Simulation summary

Re3Ni (P63/mmc) by DFT (r2SCAN) => B0 357 GPa
Hf2CuSi4 (Cmcm) by DFT (r2SCAN) => B0 140 GPa
Y4Cu2AuSb8 (P-4m2, No. 115) by r²SCAN+rVV10 => B0 77 GPa
SrCaZn (P4/nmm, No. 129) by DFT (r2SCAN) => B0 22 GPa
BaZn2O3 (Cmc21, No. 36) by r²SCAN+rVV10 => B0 103 GPa
In7IrAs8S32 (I-4, No. 82) by r²SCAN+rVV10 => B0 23 GPa
Zr3AgN (Cmcm) by DFT (r2SCAN) => B0 143 GPa
Y3AlN2 (P63/mmc) by DFT (r2SCAN) => B0 109 GPa
Bi2Ir2O7 (Fd-3m) by DFT (r2SCAN) => B0 205 GPa
InClF2 (P42/mnm, No. 136) by r²SCAN+rVV10 => B0 45 GPa
PrMg3Ni (Cmmm, No. 65) by DFT (r2SCAN) => B0 50 GPa
ordered ZnTe0.2S0.8 (R3m, No. 160) by r²SCAN+rVV10 => B0 73 GPa
SeOF2 (Pca21, No. 29) by r²SCAN+rVV10 => B0 16 GPa
Ti5In2Al (I4/mcm, No. 140) by r²SCAN+rVV10 => B0 111 GPa
Pd5S2 (C2/c, No. 15) by DFT (r2SCAN) => B0 132 GPa
MgZn3S4 (I-42m) by DFT (r2SCAN) => B0 73 GPa
GeVO4 (I41md, No. 109) by r²SCAN+U => B0 259 GPa
BaGa3Sn (I4mm, No. 107) by DFT (r2SCAN) => B0 49 GPa
YHfB4 (Pmmm) by DFT (r2SCAN) => B0 206 GPa
CsTeSe3 (P21/c) by DFT (r2SCAN) => B0 14 GPa
HfTiCu (P4/nmm, No. 129) by DFT (r2SCAN) => B0 130 GPa
Si2BAs (I-42d, No. 122) by r²SCAN+rVV10 => B0 115 GPa
PrVO3 (P21/c, No. 14) by r²SCAN+U => B0 183 GPa
Cs2PtSe2 (Immm) by r²SCAN+rVV10 => B0 33 GPa